Simulation summary

Formula	Space group	Functional	Volume per atom [Å^3/atom]
CuGe2La	Cmcm, #63	r²SCAN	20.1